the reaction Mo(N(CH3)2)4* → Mo(N(CH3)2)3* + N(CH3)2* on Mo(110) precovered with 11.4 Si per nm² (1.75 nm² cell) was studied in optB88-vdW//rev-vdW-DF2 (remark: the same calculation in rev-vdW-DF2 missed its lab check on clean surfaces' barriers; the surface itself rearranges; DFT didn't follow the whole path), where its energy of the transition state relative to the gas-phase reactant equals -1.30 eV.

Within optB88-vdW//rev-vdW-DF2, the reaction RuCp2* → Ru(cyclo[CCHCHCHCH])(Cp)* + H* on Ru(10-15) precovered with 8.9 O per nm² (1.69 nm² surface supercell) (remark: the same calculation in rev-vdW-DF2 missed its lab check on clean surfaces' barriers; the layer has a lower arrangement that the search missed; the layer rearranges into a higher form than its reference, and a lower one may exist; the search may have missed a lower arrangement of the layer) is found to have an energy of the transition state relative to the gas-phase reactant of -1.32 eV.